Calculated properties

ωB97X-D3(BJ) run on reactant complex of the gas-phase ligand exchange W((CH3)3CN)2(N(CH3)2)2 + AlH3 → WH((CH3)3CN)2(N(CH3)2) + AlH2(N(CH3)2), singlet state finished: Al-N distance (bond that the reaction forms) = 3.58 Å, Al-N Mayer bond order (bond that the reaction forms) = 0.00